[LAK ΔSCF on r2SCAN geometries] amorphous gallium-zinc oxide (2:1 Ga:Zn), O atom (neighbours Ga at 1.88 Å (which has 4 O), Ga at 1.90 Å (4 O), Ga at 1.92 Å (5 O)), quenched structure 6, no defects (remark: not checked against measurements; a learned potential made the glass): core-level O 1s binding-energy shift (relative to its element's mean in the defect-free film) = 0.60 eV